FeBi2LaO6 (space group R3, rhombohedral), at a pressure of 20 GPa by r²SCAN → net magnetic moment 0.50 μB per atom
MoCrO4 (space group Cmm2), -1% uniaxial strain along [100] by GGA-PBE → net magnetic moment 0.00 μB per atom
Nd2Li3Ag (space group R-3m) by GGA-PBEsol → net magnetic moment 1.46 μB per atom
Mn2SeTe (space group P-6m2), -3.6% uniaxial strain along [0001], other dimensions held by GGA-PBEsol → net magnetic moment 0.00 μB per atom
CaTiCd4Sb4 (space group P2/m) by PW91 → net magnetic moment 0.18 μB per atom
Fe13Sn3 (space group Pm-3m) by GGA-PBEsol → net magnetic moment 1.78 μB per atom
SnMnO4 (space group Cmmm, orthorhombic) by HSE → net magnetic moment 0.50 μB per atom
MnFe3 (space group P4/mmm) by GGA-PBE → net magnetic moment 1.89 μB per atom